Calculated properties

r2SCAN gives rhombohedral Cd2S3TeZn2 in R3m ((0001) plane strained biaxially by -1%) a strain normal to the (0001) plane of 0.682 %.
r2SCAN predicts that rhombohedral Cd3Mg2SSe4 in R3m ((0001) plane strained biaxially by +1.5%) has a strain normal to the (0001) plane of -1.239 %.
r2SCAN gives trigonal C5CrSi3Ti in P3m1 ((0001) plane strained biaxially by +1%) a strain normal to the (0001) plane of -0.501 %.
r²SCAN+rVV10 predicts that trigonal CrGa2S4 in P-3m1 ((0001) plane strained biaxially by -0.75%) has a strain normal to the (0001) plane of 0.460 %.
PBEsol predicts that trigonal Mn2NiPt9 in P-3m1 ((0001) plane strained biaxially by +1.6%) has a strain normal to the (0001) plane of -1.253 %.
r2SCAN predicts that MAX-phase InNZr2 ((0001) plane strained biaxially by +0.75%) has a strain normal to the (0001) plane of -0.621 %.
r2SCAN predicts that rhombohedral CdMgO2 in R-3m ((0001) plane strained biaxially by -1%) has a strain normal to the (0001) plane of 0.669 %.
r2SCAN predicts that rhombohedral AlInN4Sc2 in R-3m ((0001) plane strained biaxially by -1.5%) has a strain normal to the (0001) plane of 0.670 %.
r2SCAN gives rhombohedral Ba2CaO3S3Zn3 in R3 ((0001) plane strained biaxially by -1.5%) a strain normal to the (0001) plane of 1.377 %.
r2SCAN gives rhombohedral Ca2LaNbO6 in R3 ((0001) plane strained biaxially by +1%) a strain normal to the (0001) plane of -1.021 %.
r²SCAN+rVV10 predicts that 2H-tungsten(IV) selenide ((0001) plane strained biaxially by +4.5%) has a strain normal to the (0001) plane of -1.936 %.
r2SCAN gives rhombohedral CdHfN2 in R-3m ((0001) plane strained biaxially by -0.8%) a strain normal to the (0001) plane of 0.536 %.
r2SCAN gives trigonal Al2As3B in P3m1 ((0001) plane strained biaxially by +1%) a strain normal to the (0001) plane of -0.414 %.
HSE06 gives rhombohedral C3Ga4 in R-3m ((0001) plane strained biaxially by -0.8%) a strain normal to the (0001) plane of 0.365 %.
r2SCAN gives hexagonal YAl2 (yttrium dialuminide) in P6/mmm ((0001) plane strained biaxially by +1%) a strain normal to the (0001) plane of -1.240 %.
r²SCAN+rVV10 predicts that rhombohedral HfO6SiSn2 in R3 ((0001) plane strained biaxially by -1%) has a strain normal to the (0001) plane of 1.095 %.
r2SCAN gives trigonal MgS2Zn in P3m1 ((0001) plane strained biaxially by +2.4%) a strain normal to the (0001) plane of -1.770 %.
r2SCAN gives La2Rh3Ge in R-3m (-1.5% biaxial strain in the (0001) plane) a strain normal to the (0001) plane of 1.229 %.
r2SCAN predicts that rhombohedral NaLuS2 (sodium lutetium sulfide) in R-3m ((0001) plane strained biaxially by +3%) has a strain normal to the (0001) plane of -1.900 %.
r2SCAN gives trigonal BaCu2GeS4 in P3_121 ((0001) plane strained biaxially by +1.6%) a strain normal to the (0001) plane of -1.164 %.
HSE06 predicts that trigonal AlAs3Ga2 in P3m1 ((0001) plane strained biaxially by +1.2%) has a strain normal to the (0001) plane of -0.450 %.
r2SCAN predicts that rhombohedral AlPSeZn in R3m ((0001) plane strained biaxially by +0.8%) has a strain normal to the (0001) plane of -0.412 %.
r2SCAN gives rhombohedral S3SeSn2 in R-3m ((0001) plane strained biaxially by +1.2%) a strain normal to the (0001) plane of -0.526 %.
r2SCAN predicts that moissanite-6H (carborundum) ((0001) plane strained biaxially by +0.8%) has a strain normal to the (0001) plane of -0.136 %.